{"formula": "SnSiO4", "sg": "P21", "xc": "DFT-PBE", "computed band gap Eg [eV]": 2.08}
{"formula": "GaTe (gallium monotelluride)", "sg": "R3m", "xc": "rev-vdW-DF2", "E_f [eV atom⁻¹]": -0.32, "experiment": "GaTe (C2/m): formation enthalpy = -78 kJ/mol (298 K, calorimetry)"}